Calculated properties

r2SCAN meta-GGA run on CeSrO3 in P3m1, No. 156, +1.6% equibiaxial strain in (0001) finished: computed band gap = 2.10 eV